Simulation summary

Formula, Space group, System, Functional, Remark, Result
ZnS, P63mc, electrons, HSE06 with spin–orbit coupling, -, maximum S²σ/τ at 600 K 4.8 ×10¹⁰ W/(m K² s); maximum S²σ/τ at 900 K 8.3 ×10¹⁰ W/(m K² s)
Ag₂Al₂TeS₃, C2, -, r²SCAN, signs depend on the cell's orientation, NLO coefficient d16 -0.31 pm/V
Zr₆FeSe₂, P6̄2m, -, r²SCAN, -, Curie temperature 119 K
Ni8RhPt2, C2/m, -, r²SCAN with spin–orbit coupling, -, orbital moment μL of Rh for spins parallel to [0.49 0 1] 0.056 μ_B; orbital moment μL of Pt for spins parallel to [0.49 0 1] 0.097 μ_B; orbital moment μL of Rh for spins parallel to [−0.37 0 1] 0.063 μ_B; orbital moment μL of Pt for spins parallel to [−0.37 0 1] 0.106 μ_B
LaAuSb₂, P4/nmm, -, LDA, -, longitudinal sound speed cl 3.57 km s⁻¹; shear wave velocity 1.86 km s⁻¹; Debye temperature 211 K
Ti₂Te₃, R3̄, -, r²SCAN with spin–orbit coupling, -, magnetocrystalline anisotropy constant -0.061 MJ/m³; magnetocrystalline anisotropy (MCA) -0.032 meV per magnetic atom
PdSi₃P₂, P1, n-type carriers, r²SCAN with spin–orbit coupling, "The undoped crystal's own electrons and holes change the coefficient by 10 μV/K or more up to 10¹⁸ per cm³ at 300 K, up to 10¹⁹ at 600 K and up to 10²⁰ at 900 K, and the second set's often at heavier doping and lower temperature too. Those values hang on the gap, and on giving electrons and holes the same relaxation time. r2SCAN usually makes a gap too narrow. HSE06 gives these bands a gap of 0.35 eV", maximum PF/τ at 600 K with a Seebeck coefficient of at least 100 μV/K in magnitude 13 ×10¹⁰ W/(m K² s)
Ca₈P₂N₃, C2/m, -, r²SCAN, -, distance to the convex hull 104 meV per atom; cohesive energy (E_coh) 3.97 eV/atom
Sr₃Pt₂Cu₄, C2/m, -, r²SCAN, -, principal EFG component Vzz at the Pt site 16.2 ×10²¹ V/m²; η of the EFG at Pt 0.02
C₁₀H₁₄Cl₂MnN₂O₂, P1̄, -, r²SCAN with spin–orbit coupling, -, orbital moment μL of Mn for spins parallel to [0.85 1 0.57] 0.003 μ_B; orbital moment μL of Mn for spins parallel to [−0.61 −0.04 1] 0.003 μ_B
rhombohedral InSe (0001)/BaCu₂S₂ (101) interface, -, -, r²SCAN+rVV10, -, W_sep 0.35 J m-2; minimum distance across the interface d_min 2.41 Å; interface dipole -0.08 eV
VWCoIr, Pmmm, 193Ir Mössbauer spectrum, r²SCAN, -, Ir quadrupole splitting 0.95 mm/s; principal EFG component Vzz at the Ir site 6.11 ×10²¹ V/m²; η of the EFG at Ir 0.18
CuAlTeS, I2₁2₁2₁, -, r²SCAN, signs depend on the cell's orientation, linear electrooptic coefficient r52 (electronic only) -0.02 pm/V; linear electrooptic coefficient r41 (electronic only) -0.02 pm/V; linear electrooptic coefficient r63 (electronic only) -0.02 pm/V
WCrNi14, P4/mmm, -, r²SCAN with spin–orbit coupling, -, local orbital moment on W for spin quantisation along the c axis 0.003 μ_B; local orbital moment on Cr for spin quantisation along the c axis 0.009 μ_B; orbital contribution to the W magnetic moment with spins oriented along the a axis -0.001 μ_B; orbital contribution to the Cr magnetic moment with spins oriented along the a axis 0.013 μ_B
YPt₂Ga, P6₃/mmc, -, r²SCAN, -, principal EFG component Vzz at the Pt site -7.61 ×10²¹ V/m²; η of the EFG at Pt 0.00
Zr3Co8Au, P3m1, -, r²SCAN with spin–orbit coupling, -, magnetocrystalline anisotropy constant 1.03 MJ/m³; magnetocrystalline anisotropy (MCA) 0.13 meV per magnetic atom; magnetic anisotropy field HK 3.5 T; hardness parameter κ 1.55; theoretical (BH)_max 107 kJ/m³